Y-Mg-Au compound Y2MgAu2 (P4/mbm, tetragonal); r²SCAN; K0 81 GPa
SrCuGe2 (Cmcm); r²SCAN; K0 67 GPa
CuAuAl (I4mm); r²SCAN; K0 149 GPa
Nb-Rh-Pt-Cu compound NbRhPtCu (I-4m2, tetragonal); r²SCAN; K0 244 GPa
Cs3Ba2US6 (cesium barium uranium sulfide) (C2/m, monoclinic); r2SCAN+rVV10; K0 34 GPa
AgCoPdO4 (silver cobalt palladium oxide) (Imma, orthorhombic); r2SCAN+U; K0 176 GPa
AlP3 (aluminum phosphide) (R-3m, rhombohedral); r²SCAN; K0 74 GPa
PrPdSn (P-62m); r²SCAN; K0 93 GPa
Y-Ru-Ga compound Y2Ru2Ga (Immm, orthorhombic); r²SCAN; K0 116 GPa
Ba3Te2Se (Immm, orthorhombic); r2SCAN+rVV10; K0 35 GPa
Y2ZnAl (Fm-3m); r²SCAN; K0 66 GPa
Sr2Cu4AlSi (strontium copper aluminum silicide) (P-3m1, trigonal); r²SCAN; K0 64 GPa
Ta-V-Mo compound Ta5VMo6 (Immm, orthorhombic); r²SCAN; K0 239 GPa
Sr2VS4 (P21/m); r2SCAN+rVV10; K0 39 GPa
Sc4Pd2PtZn (R-3m); r²SCAN; K0 116 GPa
Y-Rh-Ga compound Y4Rh7Ga6 (Im-3m, cubic); r²SCAN; K0 129 GPa
Zr5Ni2Al (I4/mmm); r²SCAN; K0 113 GPa
LaYRhGe (lanthanum yttrium rhodium germanide) (Amm2, orthorhombic); r²SCAN; K0 78 GPa
AgPtF6 (silver platinum fluoride) (P-1, triclinic); r²SCAN; K0 35 GPa
LaNiRhZn (R3m); r²SCAN; K0 73 GPa
MgMnNi4 (F-43m); r²SCAN; K0 151 GPa
Sr-Ca-Au-Sn compound SrCaAu4Sn2 (R-3m, rhombohedral); r²SCAN; K0 49 GPa
Ca-In-Ga compound Ca8In2Ga (C2/m, monoclinic); r²SCAN; K0 28 GPa
Mn2FeMoO6 (manganese iron molybdenum oxide) (P1, triclinic); r2SCAN+U; K0 162 GPa